## scheelite-type YCrO4, -1% (001) biaxial strain
PET-OMat-S (machine-learned potential) results
energy relative to the unstrained structure: 1.944 meV/atom
average in-plane stress (tensile positive): -2.678 GPa

## ordered Sn0.5Si0.5O2 in Cmmm, (001) biaxial strain, ε∥ = +1.5%, ε⊥ = 0
PBE results
energy relative to the unstrained structure: 5.969 meV/atom
average in-plane stress (tensile positive): 6.480 GPa

## NbWS2Se2, 2D form, both in-plane lattice constants changed by -1.6%
PET-MAD-S 1.6 (machine-learned potential) results
energy relative to the unstrained structure: 6.287 meV/atom
average in-plane stress (tensile positive): -1.997 N/m

## In5Ga2PAs6 in R3m, (0001) biaxial strain, ε∥ = +1.5%, ε⊥ = 0
PBEsol results
energy relative to the unstrained structure: 4.916 meV/atom
average in-plane stress (tensile positive): 1.999 GPa

## W2MoSi6 in C222, +2.4% biaxial strain in the (100) plane
AM05 results
energy relative to the unstrained structure: 24.52 meV/atom
average in-plane stress (tensile positive): 11.87 GPa

## IrCo3Si4 in R3, -1% uniaxial strain along [0001]
r2SCAN results
energy relative to the unstrained structure: 1.190 meV/atom
uniaxial stress (+ tensile, − compressive): -3.387 GPa

## ordered In0.4Ga0.6N in R3m, sheared by +3% between the [1-100] and [11-20] axes
r2SCAN results
energy relative to the unstrained structure: 3.325 meV/atom
shear stress τ: 2.697 GPa

## BAlSb2 in P-4m2, -1.2% uniaxial strain parallel to [110]
MACE-MPA-0 (machine-learned potential) results
energy relative to the unstrained structure: 0.452 meV/atom
uniaxial stress (+ tensile, − compressive): -0.505 GPa

## Sr2TiSnO6 in I4/m, +0.5% biaxial strain in the (001) plane
PET-MAD-S 1.6 (machine-learned potential) results
energy relative to the unstrained structure: 0.584 meV/atom
average in-plane stress (tensile positive): 1.484 GPa

## Sc5In2N7 in R-3m, +2.25% biaxial strain in the (0001) plane
PBE results
remark: doubtful
energy relative to the unstrained structure: 15.47 meV/atom

## Na3Cl2Br in I4/mmm, +3% (110) biaxial strain
PW91 results
energy relative to the unstrained structure: 5.852 meV/atom
average in-plane stress (tensile positive): 1.172 GPa

## Tb3Al in Pm-3m, +2% uniaxial strain parallel to [111]
SevenNet-0 (machine-learned potential) results
energy relative to the unstrained structure: 1.107 meV/atom
uniaxial stress (+ tensile, − compressive): 0.644 GPa

## In2GaAlN4 in P21, +1.5% shear strain between [100] and [010]
PBEsol results
energy relative to the unstrained structure: 0.621 meV/atom
shear stress τ: 1.018 GPa

## Zr2TaNb2N5 in Imm2, +2% uniaxial strain along [100]
r2SCAN results
remark: doubtful
energy relative to the unstrained structure: 4.021 meV/atom

## Ti2PtNiSi4 in Pm, +0.5% (001) biaxial strain
PET-OMat-S (machine-learned potential) results
energy relative to the unstrained structure: 0.406 meV/atom
average in-plane stress (tensile positive): 0.901 GPa

## Br2Cl3F3 in Cm, -3.6% uniaxial strain parallel to [010]
PBE+D3(BJ) results
energy relative to the unstrained structure: 2.100 meV/atom
uniaxial stress (+ tensile, − compressive): -0.584 GPa